crystal; space group; method; energy relative to the P1 order with 71% unlike pairs [meV/atom]
GaAlSTeSe; P1; DFT-PBEsol; 7.744